Calculated properties

crystal, case, method, remark, result
glassy Ga2O3, "Ga atom (bonded to 6 O; 3.82 Å from the defect) at an O vacancy holding one H (charge +1; as H on metal; the missing O was bonded to 4 Ga; nearest metals Ga at 1.8 Å, Ga at 2.1 Å, Ga at 2.2 Å, Ga at 2.3 Å and Ga at 3.4 Å)", LAK on r²SCAN geometries, such values missed their lab check; a learned potential made the glass, quadrupole coupling C_Q of ⁷¹Ga -12.5 MHz
low-density non-crystalline InGaZnO4 (mass density 4.75 g/cm³), "Ga atom (bonded to 4 O; 3.46 Å from the defect) at interstitial H (charge -1; as a hydroxyl; nearest metals Zn at 2.3 Å, Ga at 2.3 Å, In at 2.6 Å, In at 2.8 Å and In at 2.8 Å)", HSE06 on r²SCAN geometries, "such values missed their lab check; a learned potential made the glass; it may ionize in a larger cell; metals trap two of the electrons, and in HSE06 such forms are almost never as stable as charge +1; includes a lasting rearrangement of the glass", quadrupole coupling C_Q of ⁷¹Ga 26.7 MHz
amorphous GaZnO_x (Ga/Zn = 2/1), "Ga atom (with a share of the trapped electrons; neighbours O at 1.84, 1.88 and 2.00 Å; nearest metal Zn at 2.49 Å; 2.49 Å from the defect) at interstitial H (charge -1; as a hydroxyl; nearest metals Ga at 2.5 Å, Ga at 2.5 Å, Zn at 2.6 Å, Zn at 2.7 Å and Ga at 3.1 Å)", HSE06 on r²SCAN geometries, "such values missed their lab check; a learned potential made the glass; metals trap two of the electrons, and in HSE06 such forms are almost never as stable as charge +1; includes a lasting rearrangement of the glass", quadrupole coupling C_Q of ⁷¹Ga 23.9 MHz; field-gradient asymmetry η 0.36
amorphous In-Ga-Zn oxide (In:Ga:Zn = 1:3:2), "Ga atom (bonded to 4 O; 3.82 Å from the defect) at an O vacancy holding two H (charge +2; as one H on metal and a hydroxyl; the missing O was bonded to 1 In, 1 Ga and 2 Zn; nearest metals Ga at 1.7 Å, Zn at 2.1 Å, Zn at 2.3 Å, In at 2.8 Å and Ga at 3.5 Å)", r²SCAN, such values missed their lab check; a learned potential made the glass, quadrupole coupling C_Q of ⁷¹Ga 13.6 MHz; field-gradient asymmetry η 0.87